When CaCu5-type SrCu5 (space group P6/mmm) (-1% biaxial strain in the (0001) plane) is calculated with LDA, the D(E) averaged from about 0.2 eV below to about 0.2 eV above E_F is 0.493 states/eV per atom, the strain energy is 1.548 meV/atom and the half-trace of the in-plane stress tensor (compression negative) is -1.470 GPa.
When Co4GePt (space group P-6m2) is calculated with PBE, the total magnetic moment per atom is 1.0 μ_B/atom.
When InGa2P2Sb (space group P3m1, trigonal) is calculated with WC (remark: doubtful: it includes the strain energy of another functional's geometry), the heat of formation is -0.1 eV atom⁻¹.
We ran PBEsol on GaAl3P3As (space group Cm, monoclinic) (remark: doubtful) and found that its effective mass of electrons is 0.33 m_0.